r2SCAN predicts that Li₄MoO₅ in I4, No. 79 has a formation energy of -2.27 eV atom⁻¹.

Experimentally, AuCl (I41/amd) has a formation enthalpy of -35 kJ/mol, or -0.181 eV/atom (298 K). vdW-DF-cx gives AuCl in I4₁/amd, No. 141 a formation energy of -0.22 eV atom⁻¹.

r²SCAN+rVV10 predicts that KGe₂SbTe₄ in R3̄m, No. 166 has a formation energy of -0.32 eV atom⁻¹.

r²SCAN+rVV10 gives Hg in P6/mmm (no spin) a formation energy of -0.01 eV atom⁻¹.

r²SCAN+rVV10 gives NaAu(SH)₂ in P1̄, No. 2 a formation energy of -0.44 eV atom⁻¹.

r²SCAN+rVV10 gives Rb2NiP2 in Cmcm a formation energy of -0.56 eV atom⁻¹.

r²SCAN+U gives Ni4CoO5 in I4/m a formation energy of -1.23 eV atom⁻¹.

r²SCAN+D4 predicts that ScOI in R-3m has a formation energy of -2.74 eV atom⁻¹.